First-principles data

tetragonal LiCu2VS4 (P-42m, no. 111) | DFT (PBEsol) (remark: doubtful: the cell and its end members may not have kept one structure) | alloy formation enthalpy from the P-43m parent compounds Cu3VS4 and Li3VS4 -5.483 meV per atom